{"formula": "Ta2Ni3Se8", "sg": "Pbam, no. 55", "xc": "r2SCAN", "frequency of the strongest IR mode [cm^-1]": 213, "infrared intensity IIR of the strongest IR-active phonon [km/mol]": 216, "total IR intensity [km/mol]": 702, "highest LO frequency of the IR-active modes [cm^-1]": 308}
{"formula": "BaPd(SO4)2", "sg": "C2/m, no. 12", "xc": "r2SCAN", "frequency of the strongest IR mode [cm^-1]": 940, "infrared intensity IIR of the strongest IR-active phonon [km/mol]": 3479, "total IR intensity [km/mol]": 7743, "highest LO frequency of the IR-active modes [cm^-1]": 1288}
{"formula": "Bi2SnSe4", "sg": "R-3m", "xc": "r²SCAN+rVV10 and r²SCAN", "frequency of the strongest IR mode [cm^-1]": 61, "infrared intensity IIR of the strongest IR-active phonon [km/mol]": 3525, "total IR intensity [km/mol]": 4166, "highest LO frequency of the IR-active modes [cm^-1]": 175}
{"formula": "ScWN3", "sg": "R3c, no. 161", "xc": "r2SCAN", "frequency of the strongest IR mode [cm^-1]": 183, "infrared intensity IIR of the strongest IR-active phonon [km/mol]": 3357, "total IR intensity [km/mol]": 16192, "highest LO frequency of the IR-active modes [cm^-1]": 866}
{"formula": "Zr6O11", "sg": "Pmm2", "xc": "r2SCAN", "frequency of the strongest IR mode [cm^-1]": 350, "infrared intensity IIR of the strongest IR-active phonon [km/mol]": 5200, "total IR intensity [km/mol]": 23510, "highest LO frequency of the IR-active modes [cm^-1]": 709}
{"formula": "K2IrF6", "sg": "P-3m1, no. 164", "xc": "r²SCAN and HSE06", "frequency of the strongest IR mode [cm^-1]": 558, "infrared intensity IIR of the strongest IR-active phonon [km/mol]": 762, "total IR intensity [km/mol]": 1508, "highest LO frequency of the IR-active modes [cm^-1]": 616}
{"formula": "Pb2TeO5", "sg": "C2/c, no. 15", "xc": "r2SCAN", "frequency of the strongest IR mode [cm^-1]": 234, "infrared intensity IIR of the strongest IR-active phonon [km/mol]": 1219, "total IR intensity [km/mol]": 7237, "highest LO frequency of the IR-active modes [cm^-1]": 706}
{"formula": "Ba3In(BO3)3", "sg": "R-3, no. 148", "xc": "r2SCAN", "frequency of the strongest IR mode [cm^-1]": 1183, "infrared intensity IIR of the strongest IR-active phonon [km/mol]": 3771, "total IR intensity [km/mol]": 11913, "highest LO frequency of the IR-active modes [cm^-1]": 1313}
{"formula": "ferroelectric RDP (RbH2PO4)", "xc": "r2SCAN", "frequency of the strongest IR mode [cm^-1]": 2467, "infrared intensity IIR of the strongest IR-active phonon [km/mol]": 3814, "total IR intensity [km/mol]": 11533, "highest LO frequency of the IR-active modes [cm^-1]": 2632}
{"formula": "SrIn2P2", "sg": "R-3m, no. 166", "xc": "r²SCAN+rVV10 and r²SCAN", "frequency of the strongest IR mode [cm^-1]": 260, "infrared intensity IIR of the strongest IR-active phonon [km/mol]": 1746, "total IR intensity [km/mol]": 2617, "highest LO frequency of the IR-active modes [cm^-1]": 320}
{"formula": "Ca11(CN2)2N6", "sg": "P4_2/mnm, no. 136", "xc": "r2SCAN", "frequency of the strongest IR mode [cm^-1]": 2069, "infrared intensity IIR of the strongest IR-active phonon [km/mol]": 5070, "total IR intensity [km/mol]": 21574, "highest LO frequency of the IR-active modes [cm^-1]": 2085}
{"formula": "CH3CoNa3O7P2", "sg": "P2_1/m, no. 11", "xc": "r²SCAN+rVV10 and HSE06", "frequency of the strongest IR mode [cm^-1]": 1063, "infrared intensity IIR of the strongest IR-active phonon [km/mol]": 1191, "total IR intensity [km/mol]": 6338, "highest LO frequency of the IR-active modes [cm^-1]": 3776}
{"formula": "BaB2S6", "sg": "Cmce", "xc": "r2SCAN", "frequency of the strongest IR mode [cm^-1]": 626, "infrared intensity IIR of the strongest IR-active phonon [km/mol]": 986, "total IR intensity [km/mol]": 2321, "highest LO frequency of the IR-active modes [cm^-1]": 711}
{"formula": "Sr3BiAs", "sg": "Pmmn, no. 59", "xc": "r²SCAN+rVV10 and r²SCAN", "frequency of the strongest IR mode [cm^-1]": 138, "infrared intensity IIR of the strongest IR-active phonon [km/mol]": 309, "total IR intensity [km/mol]": 1044, "highest LO frequency of the IR-active modes [cm^-1]": 184}
{"formula": "Sr2CuGe2O7", "sg": "P-421m", "xc": "r²SCAN and HSE06", "frequency of the strongest IR mode [cm^-1]": 706, "infrared intensity IIR of the strongest IR-active phonon [km/mol]": 1840, "total IR intensity [km/mol]": 6888, "highest LO frequency of the IR-active modes [cm^-1]": 849}
{"formula": "BaCe2O4", "sg": "Pnma, no. 62", "xc": "r²SCAN+U and HSE06", "frequency of the strongest IR mode [cm^-1]": 209, "infrared intensity IIR of the strongest IR-active phonon [km/mol]": 1957, "total IR intensity [km/mol]": 6076, "highest LO frequency of the IR-active modes [cm^-1]": 555}